1. monolayer SnSiSSe adopting the SnS structure, with Si and S located above Sn and Se, geometry optimization started from a polar phase: r²SCAN+rVV10 (remark: not checked against measurements; another form is lower than the polar one) effective charge per metal atom averaged over the polar displacement 4.0 e
2. monoclinic zirconium(IV) oxide, Tc replacing Zr (TcZr), charge -3, spin 1, about C1 symmetry, nucleus: Tc with 4 O at 1.98 to 2.13 Å and 2 Zr at 2.71 to 2.75 Å, part of the defect and with the most spin: r²SCAN on HSE06 geometries (remark: not checked against measurements; this charge is never the stable one; the ground state is unsure) eQV_zz/h for the technetium-99 nucleus -25.5 MHz
3. cubic wolfram (W) (space group Im-3m, #229), Ga randomly substituted for W, mean over directions with stationary atoms, 12.0 defects for every 100 sites of the host lattice: PBEsol + Kubo-Greenwood (remark: spin-orbit coupling, which is left out, would probably raise it) electrical resistivity in the T → 0 limit 119 μΩ-cm, ρ_res/c (c = defect concentration) 9.9 μΩ cm per % of sites
4. amorphous multicomponent oxide with In, Ga and Zn cations in a mole ratio of 1:4:1, O atom (bonded to 3 Ga; 3.08 Å from the defect) at an O vacancy (charge 0; the missing O was bonded to 3 Ga; nearest metals Ga at 1.5 Å, Ga at 1.7 Å, Ga at 2.5 Å, Ga at 3.3 Å and Ga at 3.5 Å): r²SCAN (remark: not checked against measurements; a learned potential made the glass; with the core hole its sign may differ) initial-state O 1s core-level binding energy shift relative to the O average in the defect-free film -0.34 eV, ΔEB(O 1s, initial state) with respect to the same site in the defect-free cell -0.17 eV
5. pre-reactive complex of the abstraction MoCl4 + GeH3 → MoCl3 + GeH3Cl in the gas phase, spin-3/2 state: ωB97M-V//ωB97X-D3(BJ) (remark: not checked against measurements) enthalpy relative to the separated reactants at 298 K -46.9 kJ mol⁻¹
6. the reaction SiF* → F* + Si* on Si-terminated tetragonal WSi2(112) precovered with 16.9 Si per nm², 1.24 nm² cell: r²SCAN+rVV10//rev-vdW-DF2 (remark: the same calculation in rev-vdW-DF2 missed its lab check on clean surfaces' barriers; the layer has a lower arrangement that the search missed; the surface itself rearranges; counts from the reactant's rearranged layer) ETS(covered) − ETS(clean), both relative to the gas phase 0.05 eV
7. the reaction Ir(acac)3(g) + 3 chd(g) → Ir(s) + 7/2 C6H6(g) + 6 CH3CHO(g), acac: acetylacetonate, chd: 1,3-cyclohexadiene: rev-vdW-DF2 (remark: this method missed its lab check, putting depositions too far uphill) reaction energy (electronic) 0.63 eV, reaction free energy at 200 °C with each gas at 1 bar -4.35 eV, reaction free energy at 300 °C with each gas at 1 bar -5.27 eV, reaction free energy at 400 °C with each gas at 1 bar -6.19 eV
8. Ga2SeTe bilayer of GaSe-type layers in AbbA BccB stacking, the lower layer Te-Ga-Ga-Se and the upper Se-Ga-Ga-Te from the bottom, stacking listed bottom to top, anions in uppercase: HSE06-D3(BJ) on r²SCAN+rVV10 geometries (remark: not checked against measurements) change in electrostatic potential from the bottom vacuum to the top vacuum -5.8 mV
9. zinc-blende boron nitride, Bi replacing B (BiB), chemical potentials referenced to the elemental phases: rev-vdW-DF2 with HSE06 band edges (remark: not converged with the cell's size; not checked against measurements) formation energy with the Fermi level at midgap 17.02 eV, stable charge state q at midgap EF 1 e
10. initially bare monoclinic WO3 (001) surface after exchanging 2.8 O nm⁻² for 2 F apiece, reaction O(surface) + F2(g) → 2 F(surface) + 1/2 O2(g), 1.08 nm² slab cell: RPBE//r²SCAN+rVV10 (remark: not checked against measurements) mean differential reaction energy over the range from zero to this coverage -3.20 eV
11. wurtzite gallium mononitride, Sc replacing Ga paired with a vacant N site (ScGa–VN), charge -1, spin 1, about Cs symmetry, nucleus: Ga with 4 N at 1.94 to 1.95 Å, 5.08 Å from the atom with the most spin: DD-PBE0 on HSE06 geometries (remark: the ground state is unsure; the isotropic part lacks core polarization) gallium-69 contact hyperfine constant 40.0 MHz, axial hyperfine coupling constant b of ⁶⁹Ga (with A∥ = a + 2b) 2.47 MHz
12. H-terminated Si(110) (one H per top Si atom) with 7.2 H per nm² replaced by I, reaction H(surface) + HI(g) → I(surface) + H2(g), 1.25 nm² slab cell: r²SCAN+rVV10 (remark: this method missed its lab check on metals; a rebuilt layer, which a real surface needn't reach) mean differential reaction energy over the range from zero to this coverage -0.65 eV, mean ΔE_rxn from 4.8 nm⁻² up to this coverage -0.41 eV
13. Ti(OiPr)4 adsorbed on fluorinated rutile SnO2(110), with 4.7 terminal F and 4.7 bridging F per nm², intact molecule, surface coverage 0.58 nm^-2: r²SCAN+rVV10 (remark: the gap nearly closes, so it's sensitive to the cell and method) net Bader charge of the adsorbate 0.55 e, vacuum-level change caused by the adsorbate -1.64 eV, size of the Hirshfeld-partitioned spin moment on the adsorbed species 0.50 μB
14. amorphous In2O3, metal with a share of the trapped electrons at an O vacancy holding one H (charge -1; with two electrons trapped on metals): LAK ΔSCF on r²SCAN geometries (remark: not checked against measurements; a learned potential made the glass; most sites may ionize in a larger cell; some sites aren't minima in HSE06; some sites include a lasting rearrangement of the glass; most sites are probably less stable than at charge +1) site-to-site variation (1σ) in the In 3d core-level shift across the 17 sites where the atom in question is In 0.24 eV
15. a-InGaZnO4 with 6.9 OH/nm², reaction O-Zr(C5H5)(NMe2)2* + H2O → O-Zr(C5H5)(NMe2)(OH)* + HNMe2 (co-reactant's ligand exchange; following O-H* + ZrCp(NMe2)3 → O-Zr(C5H5)(NMe2)2* + HNMe2; the grafted Zr is bonded to two O of the surface), in-plane supercell area 1.16 nm²: rev-vdW-DF2//r²SCAN+rVV10 (remark: not checked against measurements; one patch of a glass that a learned potential made) energy of adsorption before reaction, with negative values for bound states -0.88 eV, overall reaction energy, from separated reactants to separated products 0.58 eV, reaction energy at the most stable site found, from separated reactants to separated products -0.49 eV, reaction energy from separated reactants to adsorbed products, before desorption -1.01 eV, desorption energy of the gas-phase product 1.59 eV
16. GaAl7N8 (space group Cm), interstitial Mn, an ordered alloy: DD-RSH-CAM minimum Mn–N interatomic distance in charge state -2 1.90 Å
17. near-interface Ga vacancy in a pseudomorphic Al0.25Ga0.75N/GaN(0001) heterostructure, 4.2 Å into the Al0.25Ga0.75N from interface 1, the Ga face, (0001), of GaN against Al0.25Ga0.75N: TASK (remark: one site in one model; a metastable level in HSE06; a broken-symmetry spin state; the same calculation in HSE06 missed its lab check) E(+1/0) − EV, with EV of GaN 0.02 eV
18. In4AsP3 (space group P-43m), Te on P's site, an ordered alloy: r²SCAN+rVV10 with HSE06 band edges (remark: this method missed its lab check) highest stable charge q 1 e, q_min (lowest stable charge state) 0.00 e
19. pristine GaAs (110) facet, surface As atom (bonded to 2 Ga, and to O of the adsorbate; 0.2 Å above the adsorbate-free surface's top heavy atom) beside adsorbed atomic O, at a coverage of 0.74/nm²: r²SCAN ΔSCF on r²SCAN+rVV10 geometries (remark: its lab check passed, but had no case like this; a bond of the surface opens) As 3d5/2 relative binding energy (substrate line set to zero) 0.55 eV, initial-state As 3d5/2 chemical shift referenced to the substrate signal 0.27 eV, screening component of the substrate-referenced arsenic 3d5/2 binding-energy shift 0.28 eV
20. Si3N4(0001) (β phase, NH2: 6.0 nm⁻², NH: 6.0 nm⁻²), surface N atom (bonded to H and Si, and to Ta of the adsorbate; accepting an H bond from N, donating an H bond to N; level with the adsorbate-free surface's top heavy atom) beside the adsorbed product of the step N-Ta(NtBu)(NEt2)2* + NH3 → N-Ta(NtBu)(NH2)(NEt2)* + HNEt2 (earlier: Ta(NtBu)(NEt2)3 binds at N-H and loses NEt2 as HNEt2), at a coverage of 0.67/nm²: PBEsol ΔSCF on r²SCAN+rVV10 geometries (remark: its lab check passed, but had no case like this; the product may have lower forms) EB(N 1s) (adsorbate-free surface E_vac = 0, calibrated to one experimental line) 400.89 eV, N 1s relative binding energy (substrate line set to zero) 0.34 eV
21. a-La2Hf2O7, reaction Hf-O + H2 → Hf-H + H-O of one molecule with one Hf-O bond, at one 2.15 Å bond picked for a low transition state and for a low product, with the attacked Hf bonded to 6 O, and the leaving O to 2 Hf and 2 La at angles of 90°, 123° and 126° to the bond, at the transition state: r²SCAN+rVV10 (remark: a learned potential made the glass; other bonds change too) Bader charge on Hf at the site of attack 2.51 e, leaving O Bader charge -1.33 e, QTAIM charge of the molecule's attacking H atom -0.38 e, atoms-in-molecules (AIM) net charge of the transferred hydrogen 0.28 e
22. strontium and zirconium co-doped AlN, rocksalt phase, at 4.17% and 4.17% of the cation sites, respectively, zero stress, one Al44Sr2Zr2N48 special quasirandom structure (SQS): r²SCAN (remark: the same calculation in r2SCAN+rVV10 missed its lab check) energy referenced to the wurtzite polymorph 406.2 meV per formula unit
23. the reaction CH3CH2CH2* → CH3CHCH2* + H* on Hf/N-terminated HfN(100): optB88-vdW//rev-vdW-DF2 (remark: not checked against measurements) reaction energy with each species adsorbed separately 0.21 eV
24. SiH3Cl(ads) → SiH3(ads) + Cl(ads) on MoSi2(112) (tetragonal, Si termination, I precoverage 5.6 nm⁻²), slab cell with a surface area of 1.24 nm²: optB88-vdW//rev-vdW-DF2 (remark: the same calculation in rev-vdW-DF2 missed its lab check on clean surfaces' barriers; the surface itself rearranges; the barrier may be too high, as the path starts above the reactants' lowest state; the layer rearranges into a higher form than its reference, and a lower one may exist; the search may have missed a lower arrangement of the layer) intrinsic activation energy of the surface step, from the adsorbed reactant 1.54 eV, reverse barrier referenced to the products adsorbed separately 1.26 eV
25. amorphous oxide of Ga and Zn in the atomic ratio 2:1, Ga atom (bonded to 4 O; 3.30 Å from the defect) at interstitial H (charge +1; as a hydroxyl; nearest metals Zn at 2.3 Å, Ga at 2.4 Å, Zn at 2.8 Å, Ga at 3.0 Å and Ga at 3.1 Å): r²SCAN (remark: such values missed their lab check; a learned potential made the glass; the sign means little, as η is near 1) ⁷¹Ga quadrupolar coupling constant C_Q 9.8 MHz, ηQ 0.93
26. perovskite SrZrO3 with 1 Y for Zr and 1 interstitial H in 8 formula units, lowest arrangement found, stress-free, space group P1, pseudocubic axes a ≤ b ≤ c: PBEsol (remark: not checked against measurements) lattice parameter a 4.082 Å, unit-cell edge length b 4.110 Å, lattice constant c 4.148 Å, volume per f.u. 69.59 Å3, average bond angle at the anions bridging octahedra 153.1 deg, maximum lattice angle deviation from 90° 0.7 deg
27. Rh adatom on Hf(0001): transition-state theory on PBEsol (remark: the same calculation in r2SCAN+rVV10 missed its lab check on barriers) adatom hop rate per path along the easy diffusion direction at 25 °C 1.7e+06 s⁻¹, adatom hop rate per path along the easy diffusion direction at 100 °C 3.1e+07 s⁻¹, adatom hop rate per path along the easy diffusion direction at 250 °C 8.4e+08 s⁻¹, adatom hop rate per path along the easy diffusion direction at 400 °C 5.2e+09 s⁻¹
28. reaction Ru(cymene)(tmm)* + O* → Ru(cyclo[C(C(CH3)2)CHCHC(CH3)CHCH])(tmm)* + OH* on Ru(0001) precovered with 7.5 O per nm², 1.59 nm² cell, cymene: p-cymene, tmm: trimethylenemethane: optB88-vdW//rev-vdW-DF2 (remark: the same calculation in rev-vdW-DF2 missed its lab check on clean surfaces' barriers) Ea relative to separately adsorbed reactants 1.19 eV
29. CH3CH(CH3)OH adsorbed on Cl-precovered Mo(110) with 8.0 Cl atoms per nm², slab cell with a surface area of 1.12 nm²: rev-vdW-DF2 (remark: the layer rearranges into a higher form than its reference, and a lower one may exist) net Bader charge of the adsorbate 0.04 e, work function change upon adsorption, ΔΦ -0.35 eV, highest harmonic wavenumber of the adsorbate 3099 cm^-1
30. Ni(Me-amd)2 adsorbed on Ni/Si-terminated NiSi(111) precovered with 2.6 N(CH3)2 per nm², 1.54 nm² cell, Me-amd: N,N'-dimethylacetamidinate: optB88-vdW//rev-vdW-DF2 (remark: the same calculation in rev-vdW-DF2 missed its lab check on clean surfaces; the surface itself rearranges; a bond is so stretched that an adsorbate may be little more than its pieces; the layer rearranges into a higher form than its reference, and a lower one may exist) Ead (negative = bound) -3.26 eV, adsorption energy difference from the bare surface (positive if weaker) 1.70 eV
31. near-interface Si vacancy in Si4O5N2/Si(001), 5.1 Å inside the Si as measured from interface 1, site with 4 bonds to Si, EF = 0 (VBM of Si), relative to elemental Si: r²SCAN (remark: one site in one model; a nearby site is lower; a lower state of another sort isn't counted; not checked against measurements) defect formation energy in charge state 0 2.46 eV
32. hydrogen-covered germanium (001) 2×1 surface, reaction Ga(CH3)3(g) + H* → Ga(CH3)2* + CH4(g) (exchange with a surface group; the two bonds swap partners) at a surface Ge atom, in-plane supercell area 2.56 nm²: r²SCAN+rVV10 R(Ga-Ge) in the transition-state geometry, new bond 2.76 Å, R(C-H) in the transition-state geometry, new bond 1.58 Å, d(Ga–C) at the TS (bond cleaved) 2.16 Å, d(Ge–H) at the TS (bond cleaved) 1.87 Å, νi(TS), lower bound 1049 cm^-1